Computed values

Mo2SSe2Te in P3m1, no. 156 (fixed Hf2SSe2Te cell) was studied in rVV10 (remark: without LO-TO splitting), where its highest zone-center phonon equals 253 cm-1.
Within PBEsol, VLi3Se2Te2 in Cmm2, no. 35 (fixed Li3NbSe2Te2 cell) is found to have a theoretical smallest direct gap of 1.308 eV.
Within N12-SX, Ni6TaSb in Cmmm is found to have a density of states within about 0.2 eV of the Fermi level of 0.323 states/eV per atom.
Within PET-OMat-S (machine-learned potential), Ru2Pt3 in R-3m (+2.4% biaxial strain in the (0001) plane, other dimensions held) is found to have an energy relative to the unstrained cell of 31.08 meV/atom and a mean in-plane stress, positive in tension of 13.05 GPa.
Within EAM (force field), AgCuMo8 in P-1, no. 2 is found to have a transverse speed of sound in a polycrystal of 3.168 km/s and an elastic Debye temperature of 419.1 K.
Within HSE12s, KRbSe in Pnma, no. 62 is found to have an electron effective mass of 0.29 m_e.
Sc4Se3STe2 in C2, no. 5 was studied in r2SCAN+SOC, where its electron effective mass equals 0.61 m_e.
SrSnO3 in C2/m was studied in HSE06, where its theoretical band gap equals 3.93 eV. As measured, SrSnO3 (orthorhombic perovskite, Pnma) has a band gap of 4.27 eV (indirect).